| Formula | System | Functional | Remark | Spin density integrated over the atom's Voronoi cell [electrons] | Nd↑ − Nd↓ in the atom's PAW sphere [electrons] |
|---|---|---|---|---|---|
| monoclinic HfO2 | substitutional aluminum on the hafnium site complexed with substitutional titanium on the hafnium site, charge 0, spin 1/2, about C1 symmetry, nucleus: Hf with 7 O at 2.04 to 2.26 Å, 3.65 Å from the atom with the most spin | HSE06 hybrid DFT | a lower, rearranged state exists | -0.001 | -0.001 |